Q: What does DFT (r2SCAN) give for BaMn2OTe2 (Imm2)?
A: The Γ-point spin-phonon shift is 24 cm-1 and the min ω_opt(Γ) over both magnetic orders is 62 cm-1.

Task: estimate the r2SCAN+U result for CmVO4 (P21/c).
Answer: Γ-point spin-phonon shift 0 cm-1 and min ω_opt(Γ) over both magnetic orders 53 cm-1

Q: What does DFT (r2SCAN) give for TbReCo (Imma, No. 74)?
A: The Γ-point spin-phonon shift is 12 cm-1 and the min ω_opt(Γ) over both magnetic orders is 74 cm-1.

Task: estimate the r2SCAN+U result for WMoO2(OH)2 (P-1).
Answer: Γ-point spin-phonon shift 70 cm-1 and min ω_opt(Γ) over both magnetic orders 102 cm-1